Computed values

crystal & symmetry & case & method & remark & result \\
\hline
L10 PdPt & P4/mmm & neutral Pd vacancy, 32-atom cell & optB86b-vdW & - & density of states within about 0.4 eV of the Fermi level 1.488 states/eV per atom \\
PdNiSi2 & - & (010) film, about 12 Å thick (on the ordered crystal's own axes) & PW91 & - & computed band gap 0.00 eV \\
InBi & - & (100) film, about 12 Å thick & DFT-PBEsol & - & work function 4.10 eV \\
AuCoSe4 & P2_1/c, no. 14 & - & RPBE & doubtful: it includes the strain energy of another functional's geometry & formation energy 0.04 eV per atom \\